At the r2SCAN meta-GGA level, NaLiTe in P63/mmc, #194 shows a net magnetization of 0.00 Bohr magnetons per atom.

At the optB86b-vdW level, ZrTi2S6 in P-31m, #162 shows a net magnetization of 0.00 Bohr magnetons per atom.